Task: estimate the GGA-PBE result for TiSnO₄ (No. 14) (remark: doubtful: it includes the strain energy of another functional's geometry).
Answer: formation energy referenced to the Pa3̄ phases of SnO₂ and TiO₂ 5.742 meV/atom